Simulation summary

amorphous indium gallium oxide with an atomic In:Ga ratio of 1:1, H atom (of a hydroxyl; nearest O at 0.985 and 1.85 Å; its O has In at 2.13 Å (which has 6 O), In at 2.16 Å (5 O), Ga at 2.28 Å (6 O)) at interstitial H (charge +1; as a hydroxyl; nearest metals In at 2.6 Å, Ga at 2.8 Å, In at 2.8 Å, Ga at 3.0 Å and Ga at 3.0 Å) by HSE06 on r2SCAN geometries (remark: such values missed their lab check, which had only other elements; a learned potential made the glass) → C_Q (e²qQ/h) of ²H 0.232 MHz, EFG asymmetry parameter η 0.03
amorphous HfO2 with 6.7 OH per nm², reaction O-H* + O-Hf(NMe2)3* → (O)2Hf(NMe2)2* + HNMe2 (later ligand exchange; following O-H* + Hf(NMe2)4 → O-Hf(NMe2)3* + HNMe2; the grafted Hf is bonded to one O and one OH of the surface), 1.19 nm² cell by ωB97M-V//r2SCAN+rVV10 (remark: not checked against measurements; one patch of a glass that a learned potential made) → reaction energy to the separated products -0.15 eV, overall reaction energy to separated products, best site found -0.21 eV, E_rxn, adsorbed final state, no desorption -0.85 eV, energy of desorption of the gaseous product 0.70 eV
N-for-O substitution in amorphous In-Ga oxide with 1 In to every 5 Ga, at an O site originally bonded to Ga at 1.89 Å, Ga at 1.93 Å, Ga at 2.06 Å, Ga at 2.28 Å by HSE06 (relaxed in HSE06) (remark: a learned potential made the glass; not checked against measurements, and a related check on crystals missed; one site in one model; includes a lasting rearrangement of the glass) → charge-state transition level (+/0) under the CBM 1.48 eV, charge-state transition level (+/-) referenced to the VBM 1.72 eV, charge-state transition level (+/0) referenced to the VBM 1.68 eV
an adlayer of NH2 on Si-terminated TiSi(210) (axes b < c < a), 0.97 nm² cell by rev-vdW-DF2 (remark: not checked against measurements; lies above a mixture of thinner and denser layers in rev-vdW-DF2) → mean reaction energy per adsorbate for forming the adlayer from NH3(g) and H2(g), at 10.3 nm⁻² -0.31 eV